Calculated properties

When InGaN2 (R-3m) is calculated with LAK, the average volume per atom is 11.3 A^3/atom. We ran DFT-PBEsol on Ag8CuNi (Cmmm) (+1.5% biaxial strain in the (001) plane) and found that its average volume per atom is 15.6 A^3/atom.